Simulation summary

PbRuTeO6 (P312), +2% biaxial strain in the (0001) plane by SevenNet-0 (machine-learned potential) → lowest optical phonon frequency at Γ (imaginary shown as negative) 68.09 cm⁻¹
vanadium sulfide (V2S5) (C2/c, monoclinic), at the lattice parameters of Ta2S5 by PBEsol+DMFT → long-time d-shell moment in the paramagnet (maximum over sites) 0.102 μ_B, maximum instantaneous local moment of a d shell 1.771 μ_B, ratio of the quasiparticle effective mass to the band mass 1.185
Mg2 Se1 Te3 Zn2 (P-4m2, tetragonal), at the lattice parameters of Cd2Zn2SeTe3 by r2SCAN meta-GGA → lowest optical phonon frequency at Γ (imaginary shown as negative) 45.42 cm⁻¹
Se1 Te6 Zn7 (R3m, rhombohedral) by Stillinger-Weber (force field) → elastic constant C44 21.47 GPa, isotropic Poisson ratio (VRH) 0.325, v_L (polycrystal) 3.952 km s⁻¹, v_t (polycrystal) 2.011 km s⁻¹, θ_D from elastic constants 222.2 K
Ga2Se2S (Cm), -3% biaxial strain in the (100) plane by r2SCAN+D3(BJ)-ATM → V/N 21.5 A^3/atom
S2 Se1 Zn3 (I-4m2, tetragonal), biaxially strained by -1.5% in the (100) plane, cell otherwise fixed by HSE06 hybrid DFT → computed lowest direct bandgap 3.043 eV
magnesium zinc telluride (Mg2Zn3Te5) (I4/mmm, tetragonal) by HSE06 hybrid DFT (remark: doubtful: it includes the strain energy of another functional's geometry) → enthalpy of formation -0.53 eV/atom
Li2InAlSeS3 (P1), -1.6% biaxial strain in the (001) plane by r2SCAN meta-GGA → lowest optical phonon frequency at Γ (imaginary shown as negative) 88.27 cm⁻¹
Ag5Pt intermetallic (Cmmm, orthorhombic), at the lattice parameters of Rh5Pt by HSE06 hybrid DFT → near-Fermi-level density of states (DOS, window half-width ≈ 0.2 eV) 0.187 states/eV per atom
Al1 As2 B2 Sb1 (Imm2, orthorhombic) by r2SCAN meta-GGA → ρ_calc 4.917 g cm⁻³, nearest-neighbor distance averaged over all atoms 2.186 Å, unit-cell edge length a 3.624 Å, unit cell dimension b 11.29 Å, c lattice constant 5.287 Å, average distance from the Al site to its 4 nearest neighbors 2.509 Å
I1 O6 Rh1 Sr1 (P312, trigonal) by DFT (PBEsol) → computed VBM–CBM gap 1.26 eV
NiCuTe (F-43m) by HISS+SOC → V/N 16.3 A^3/atom
Br2 O1 Sr2 (Ibam, orthorhombic) by WC (remark: doubtful) → m_h* (harmonic average over directions) 2.056 m0
Ag2CdGeTe2Se2 (C2) by DFT-LDA → mixing enthalpy with respect to I-42m Ag2CdGeTe4 and I-42m Ag2CdGeSe4 5.126 meV atom⁻¹, maximum zone-centre phonon frequency ω_max of the modelled cell 251.9 cm⁻¹
BiAlS3 (P21/m) by r2SCAN meta-GGA → average distance from the Al site to its 6 nearest neighbors 2.435 Å
YBO2S (Cmc21) by AM05 → V/N 18.3 A^3/atom